With rev-vdW-DF2, we obtain for TaSe2 (R-3m) (+2.25% shear strain between [1-100] and [11-20]) (remark: without LO-TO splitting) a highest phonon wavenumber at q = 0 (without LO–TO splitting) of 260 cm-1.

With HSE06 hybrid DFT, we obtain for Ba2Cu2CoO2Se2 (I4/mmm, #139) (remark: doubtful) a calculated E_gap of 1.82 eV.

Calculations on CsYMgSe3 (cesium yttrium magnesium selenide) (Cmcm, #63) with DFT (PBEsol) yield an incompressibility of 24 GPa.

Calculations on ordered Ga0.5Al1.5NP (Pm, #6) with r2SCAN meta-GGA yield a hole effective mass (harmonic mean over directions) of 0.429 m₀.

Calculations on ordered Zr0.5Ti0.5Nb2Mo3 (C2/m, #12) with r2SCAN meta-GGA yield a DOS near EF (about ±0.4 eV) of 0.968 states/eV per atom.

With HSE06 hybrid DFT, we obtain for ordered InSb0.75As0.25 (Pm-3m, #221) a calculated E_gap of 0.00 eV.

Calculations on Cs2SnCl2I2 (I4/mmm) with DFT-LDA yield a hole effective mass (harmonic mean over directions) of 0.185 m₀, a polycrystalline shear modulus in the Voigt-Reuss-Hill approximation of 6.49 GPa, a Hill-averaged Young's modulus of 17.57 GPa, a C11 of 48.24 GPa and a C12 of 10.81 GPa.

Calculations on ZrSn3S6Se2 (C2/m, #12) with DFT (PBEsol) yield a polycrystalline shear modulus in the Voigt-Reuss-Hill approximation of 22.93 GPa, a Hill-averaged Young's modulus of 57.15 GPa, a ν_VRH of 0.246, a vL (polycrystal) of 3.839 km s⁻¹ and a speed of sound (shear waves, polycrystal) of 2.228 km s⁻¹.

With BLYP, we obtain for LiLu2RuO6 (lithium lutetium ruthenium oxide) (P21/c, #14) (remark: doubtful: it includes the strain energy of another functional's geometry) a formation energy per atom of -2.54 eV atom⁻¹.

With r2SCAN+rVV10, we obtain for Ti2Te (P63/mmc) (on the lattice of Pt2Te) a net magnetization of 0.69 Bohr magnetons per atom.

With DFT (PBEsol), we obtain for ordered In0.25Ga0.75P0.25Sb0.75 (Pmm2, #25) a lowest zone-center optical phonon frequency (negative if imaginary) of 35.44 cm-1.

Calculations on La4LuSc3O12 (lanthanum lutetium scandium oxide) (P-1, #2) with DFT-LDA yield a calculated E_gap of 3.74 eV.

With DD-PBE0, we obtain for Sr2ZnO2I2 (C2/m, #12) a calculated E_gap of 4.89 eV.

Calculations on Hf2SiPTe2 (P-4m2, #115) with r2SCAN+D3(BJ) yield a DOS near EF (about ±0.2 eV) of 0.209 states/eV per atom.

Calculations on ordered In0.4Al0.6As0.6P0.4 (R3m, #160) with DFT (PBEsol) yield a lowest zone-center optical phonon frequency (negative if imaginary) of 40.61 cm-1.

Calculations on GaGe5 (gallium germanide) (P-3m1, #164) with DFT (PBEsol) yield a formation energy per atom of 0.23 eV atom⁻¹.

With HSE06 hybrid DFT, we obtain for CoPd3Ni8 intermetallic (C2/m, #12) a calculated E_gap of 0.00 eV.

With HSE06 hybrid DFT, we obtain for TaPd2Ni intermetallic (P4/mmm, #123) ((001) plane strained biaxially by -1.2%) a DOS near EF (about ±0.2 eV) of 0.549 states/eV per atom, a spin polarization near the Fermi level of 80.90 %, a maximum spin magnetic moment on a single atom of 0.449 Bohr magnetons, an E_strained − E_unstrained of 4.427 meV per atom and an average in-plane stress (tensile positive) of -4.173 GPa.

Calculations on Al3NP2 (P-4m2, #115) with PET-MAD-S 1.6 (machine-learned potential) yield a polycrystalline shear modulus in the Voigt-Reuss-Hill approximation of 67.12 GPa, a Hill-averaged Young's modulus of 167.2 GPa, a C11 of 206.7 GPa, a C12 of 42.93 GPa, a C13 of 81.16 GPa and a C33 of 161.7 GPa.

With PET-MAD-S 1.6 (machine-learned potential), we obtain for YRh2Ga2C (yttrium rhodium gallium carbide) (Fmmm, #69) a volume of 16.7 Å³/atom.

Calculations on Mg4ZnSn intermetallic (P4/mmm, #123) with r2SCAN meta-GGA yield a DOS near EF (about ±0.2 eV) of 0.326 states/eV per atom, a ħω_p (directional average) of 5.150 eV, a basal-plane Drude plasma energy ħω_p of 5.251 eV, a Drude ħω_p (c-axis component) of 4.943 eV, an orientation-averaged ρλ product of 16.97 10⁻¹⁶ Ω m² and an in-plane ρλ product of 16.19 10⁻¹⁶ Ω m².

With PET-OMAD-S (machine-learned potential), we obtain for PdSb2 (palladium antimonide) (Pnnm, #58) (remark: without LO-TO splitting) a highest phonon wavenumber at q = 0 (without LO–TO splitting) of 205 cm-1.

Calculations on W2NiPt intermetallic (Pmmm, #47) (at the lattice parameters of W2RuPt) with r2SCAN meta-GGA yield an electron-phonon resistivity at 300 K of 38.5 micro-ohm cm.

With r2SCAN+D3(BJ)-ATM, we obtain for YInCu2Te4 (yttrium indium copper telluride) (P2/m, #10) a volume of 27.6 Å³/atom.

With r2SCAN meta-GGA, we obtain for La4Au2Zn3Ag3 (Fmm2) a volumetric mass density of 8.527 g/cm3, a mean nearest-neighbour (NN) spacing of 2.852 Å, a unit-cell edge length a of 7.570 Å, a length of lattice vector b of 9.316 Å, a c-axis lattice parameter of 16.23 Å and a mean interatomic distance between silver and its 3 nearest neighbouring atoms of 2.731 Å.

Calculations on W8Pd intermetallic (I4/mmm, #139) with optB88-vdW (remark: doubtful: it includes the strain energy of another functional's geometry) yield a formation energy per atom of 0.17 eV atom⁻¹.

With HSE03, we obtain for K3ZnF6 (potassium zinc fluoride) (P-1, #2) ((001) plane strained biaxially by -3%) (remark: doubtful: a missing or small moment may come from starting with too little spin, or none) a calculated E_gap of 0.00 eV.

Calculations on ordered AlSb0.75As0.25 (Pm-3m, #221) with r2SCAN meta-GGA yield a formation energy per atom of 0.01 eV atom⁻¹.

With r2SCAN meta-GGA, we obtain for Ra2SrWO6 (radium strontium tungsten oxide) (C2/m, #12) (remark: without LO-TO splitting) a highest phonon wavenumber at q = 0 (without LO–TO splitting) of 814 cm-1.

With DFT (PBEsol), we obtain for Ru3LiSi2 (ruthenium lithium silicide) (P4/mmm, #123) a volume of 12.2 Å³/atom.

With PET-OMAD-S (machine-learned potential), we obtain for AuAgPb4 intermetallic (P4/mmm, #123) a formation energy per atom of 0.02 eV atom⁻¹.

Calculations on GdTeSe2O (P4/nmm) with HSE06 hybrid DFT yield a volume of 22.5 Å³/atom.